ordered Zr₀.₅Ti₀.₅O₂ (space group No. 7) by MACE-MPA-0 (machine-learned potential) => atomic volume 11.4 Å³/atom
(001)-oriented fcc cobalt surface, 15.6 Å film by MACE-MPA-0 (machine-learned potential) => E_surf 2.61 J m⁻²; vs observed: Co (Fm-3m): mean surface energy = 2.282 J/m² (high temperature, near melting point)
RhCo, (001) film, about 8 Å thick ({10-11} on the underlying hexagonal axes), with Ni for the outermost Co by PBEsol => magnetization M 0.94 μB/atom
AlN (aluminum nitride), carbon-for-nitrogen substitution, 1 in 18 by PBE => total magnetic moment per cell 1 μB, maximum spin magnetic moment on a single atom 0.175 μB
CuAl₆ (space group No. 12) by LDA => density of electronic states g(E) within roughly 0.4 eV on either side of the Fermi level 0.387 states/eV per atom
HfSn₃Se₂S₆ (space group No. 12) by r2SCAN+D3(BJ) => formation enthalpy -0.82 eV/atom
(110)-oriented YScN₂ surface (space group No. 123), 11.8 Å film by r2SCAN => computed lowest direct band-gap energy E_dir 0.464 eV
VRuNb2O8 (space group Immm) by optB88-vdW (remark: doubtful) => magnetization M 0.05 μB/atom
ordered Mg₀.₅Zn₀.₅O (space group No. 166), phosphorus-for-oxygen substitution (next to 3 Mg and 3 Zn), 1 in 16 by PBE (remark: doubtful) => total magnetic moment per cell 0.374 μB, maximum spin magnetic moment on a single atom 0.090 μB
(100)-oriented Ti₃MoSi₂C₆ surface (space group No. 5), 4.8 Å film by PBEsol => vacuum work function 4.28 eV
(112̄0)-oriented ordered Cd₀.₅Hg₀.₅S₀.₅Te₀.₅ surface (space group No. 156), 8.7 Å film by LAK => computed lowest direct band-gap energy E_dir 1.440 eV
perovskite barium stannate, neutral tin monovacancy, 40-atom cell by revPBE+D3(BJ) (remark: doubtful: the moment doesn't fit the electron count, so bands are partly filled on this k-mesh) => total magnetic moment per cell 3.333 μB, maximum spin magnetic moment on a single atom 0.375 μB
Ge2BiSbTe5 (space group Cm) by PBE+SOC (remark: doubtful: it includes the strain energy of another functional's geometry) => formation energy referenced to the Cm phases of Ge₂Bi₂Te₅ and Ge₂Sb₂Te₅ 1.017 meV atom⁻¹
(001)-oriented ordered Hf₀.₅Zr₀.₅O₂ surface (space group No. 14), 5.3 Å film by HSE06@PBE => computed VBM–CBM gap 5.36 eV
Cd₃Ag₃In₂ (space group No. 69) by PBE => density of electronic states g(E) within roughly 0.4 eV on either side of the Fermi level 0.344 states/eV per atom, formation energy referenced to the Pm3̄m phases of Ag₃In and Cd₃In 15.46 meV atom⁻¹
ordered MgSn₀.₇₅Si₀.₂₅N₂ (space group No. 156) by MACE-MPA-0 (machine-learned potential) => modulus of rigidity (Hill average) 57.92 GPa, aggregate Young's modulus Y (VRH) 150.7 GPa, C11 217.1 GPa, C12 104.3 GPa, C13 80.84 GPa, C33 179.6 GPa
ZnSiN2 (space group R3m), (11-20) surface, 7.7 Å film by PBE0@PBE => computed lowest direct band-gap energy E_dir 3.211 eV
ordered In₀.₅Ga₀.₅S, germanium-for-gallium substitution in a sheet, 11.1% Ge by HSE06 (remark: doubtful) => E_vac − E_VBM 5.20 eV
Ti (titanium), slab model of the (0001) surface, about 12 Å thick by r2SCAN => density of electronic states g(E) within roughly 0.2 eV on either side of the Fermi level 1.390 states/eV per atom
(110)-oriented ordered Na₀.₅Li₀.₅Cl surface (space group No. 123), 5.4 Å film by PBE => E_vac − E_VBM 6.94 eV
ZnSe (zinc selenide), slab model of the (110) surface, about 8 Å thick, with Te for the outermost Se by r2SCAN => E_vac − E_CBM 3.07 eV
Ga2TeSe (space group R3m), sheet, 4 layers by PBE+D3(BJ) (remark: doubtful) => E_vac − E_VBM 4.27 eV
L12 AuCu₃, neutral copper monovacancy, 32-atom cell, Au-rich by SCAN (remark: doubtful: it includes the strain energy of another functional's geometry) => E_form 0.91 eV
ordered In₀.₂₅Ga₀.₂₅Al₀.₅N (space group No. 6), neutral gallium antisite on the aluminum site (site 1 of 2), 32-atom cell by HSE06@PBE => computed widest DOS gap near the Fermi level E_F 3.000 eV, computed occupied-unoccupied gap 3.000 eV
NbAs (niobium arsenide) (space group No. 109), (110) surface, 6.1 Å film by PET-OMat-S (machine-learned potential) => E_surf 1.77 J m⁻²
K2S (space group Fm-3m) by PBE0 => computed widest DOS gap near the Fermi level E_F 4.042 eV, computed occupied-unoccupied gap 4.042 eV
(112̄0)-oriented PbSnSTe surface (space group No. 160), 8.6 Å film by SCAN => E_vac − E_CBM 3.65 eV
lonsdaleite germanium by MS2 => computed VBM–CBM gap 0.00 eV
ordered Si₀.₂₅Ge₀.₇₅O₂ (space group No. 71), neutral germanium monovacancy (site 1 of 2), 36-atom cell, from the pure elements by WC (remark: doubtful: it includes the strain energy of another functional's geometry) => E_form 10.55 eV
MoSSe (space group No. 164), ultrathin sheet, 1 layer by revPBE (remark: doubtful) => E_vac − E_VBM 5.12 eV
ordered InSe₀.₅S₀.₅ (space group No. 160), ultrathin sheet, 4 layers by PBE+D3(BJ) (remark: doubtful) => E_vac − E_CBM 4.53 eV
Sn3Si (space group Fmm2) by HSE06 => computed VBM–CBM gap 0.17 eV